Computed values

According to r2SCAN+rVV10, I2Mg [No. 137] has a theoretical density of 3.85 g/cm^3, an E_compound − E_competing phases of 67 meV atom⁻¹ and a cohesive energy of the solid of 2.71 eV atom⁻¹. As measured, I2Mg (P-3m1) has a density of 4.43 g/cm³ (298 K) and a cohesive energy of 180 kcal/mol.

According to r2SCAN+rVV10, defect chalcopyrite Al2HgSe4 [No. 82] has a theoretical density of 5.30 g/cm^3, an E_compound − E_competing phases of -33 meV atom⁻¹ and a cohesive energy of the solid of 3.53 eV atom⁻¹. Measurements on Al2HgSe4 (spinel, Fd-3m) find a density of 6.06 g/cm³ (metastable high-pressure phase, X-ray density).

According to DFT (r2SCAN), Ga7Pd5 [No. 166] has a theoretical density of 8.86 g/cm^3, an E_compound − E_competing phases of 26 meV atom⁻¹, a cohesive energy of the solid of 3.90 eV atom⁻¹ and a N(EF) of 0.26 per eV per atom.

According to DFT (r2SCAN), Al3OsU2 [No. 194] has a theoretical density of 10.97 g/cm^3, an E_compound − E_competing phases of -15 meV atom⁻¹, a cohesive energy of the solid of 5.37 eV atom⁻¹ and a N(EF) of 0.83 per eV per atom. Measurements on Al3OsU2 (P63/mmc) find a density of 11.65 g/cm³ (MgZn2 type (C14), X-ray density).

According to DFT (r2SCAN), β-Mg2O7P2 [No. 12] has a theoretical density of 3.17 g/cm^3, an E_compound − E_competing phases of -20 meV atom⁻¹ and a cohesive energy of the solid of 5.49 eV atom⁻¹. In experiments on Mg2O7P2 (monoclinic, P21/c), the density is 3.06 g/cm³.

At the r2SCAN+rVV10 level, CrTh2N3 [Immm] shows a theoretical density of 10.63 g/cm^3, an E_compound − E_competing phases of -98 meV atom⁻¹, a cohesive energy of the solid of 6.82 eV atom⁻¹ and a N(EF) of 0.12 per eV per atom. Measurements on it find a density of 10.623 g/cm³ (U2CrN3 type, X-ray density).

According to DFT (r2SCAN), rhombohedral BaO3Ti has a theoretical density of 5.94 g/cm^3, an E_compound − E_competing phases of -41 meV atom⁻¹ and a cohesive energy of the solid of 6.46 eV atom⁻¹. In the lab, BaO3Ti (tetragonal, P4mm) shows a density of 6.08 g/cm³ (293 K).

At the r2SCAN+D4 level, Cl2Li4Te [No. 70] shows a theoretical density of 2.66 g/cm^3 and an E_compound − E_competing phases of 77 meV atom⁻¹.

At the r2SCAN+rVV10 level, La2S4TeTi [No. 62] shows a theoretical density of 4.96 g/cm^3, an E_compound − E_competing phases of 60 meV atom⁻¹ and a cohesive energy of the solid of 5.52 eV atom⁻¹.

According to DFT (r2SCAN), HfTa2BeB5 [C2] has a theoretical density of 11.61 g/cm^3, an E_compound − E_competing phases of 22 meV atom⁻¹, a cohesive energy of the solid of 7.16 eV atom⁻¹ and a N(EF) of 0.20 per eV per atom.

At the DFT (PBE) level, BaCe2Rh6 [P-3m1] shows a theoretical density of 10.10 g/cm^3, an E_compound − E_competing phases of 12 meV atom⁻¹, a cohesive energy of the solid of 5.54 eV atom⁻¹ and a N(EF) of 1.15 per eV per atom.

According to DFT (r2SCAN), ZrAs [Fm-3m] has a theoretical density of 6.78 g/cm^3, an E_compound − E_competing phases of 65 meV atom⁻¹, a cohesive energy of the solid of 5.55 eV atom⁻¹ and a N(EF) of 0.50 per eV per atom.

According to DFT (r2SCAN), LiAlSiO4 [Imma] has a theoretical density of 3.49 g/cm^3, an E_compound − E_competing phases of 103 meV atom⁻¹ and a cohesive energy of the solid of 5.97 eV atom⁻¹. Measurements on LiAlSiO4 (eucryptite, R-3) find a density of 2.661 g/cm³ (calculated from X-ray cell).

According to DFT (r2SCAN), Bi2O8TcY [No. 12] has a theoretical density of 6.89 g/cm^3, an E_compound − E_competing phases of -13 meV atom⁻¹ and a cohesive energy of the solid of 5.11 eV atom⁻¹.

At the DFT (r2SCAN) level, Ir2BeAl [Fm-3m] shows a theoretical density of 14.30 g/cm^3, an E_compound − E_competing phases of 23 meV atom⁻¹, a cohesive energy of the solid of 6.24 eV atom⁻¹ and a N(EF) of 0.21 per eV per atom.

At the DFT (r2SCAN) level, Al2Th [No. 227] shows a theoretical density of 7.32 g/cm^3, an E_compound − E_competing phases of 60 meV atom⁻¹, a cohesive energy of the solid of 4.82 eV atom⁻¹ and a N(EF) of 0.87 per eV per atom. Measurements on Al2Th (AlB2 type, P6/mmm) find a density of 6.85 g/cm³ (powder, X-ray density).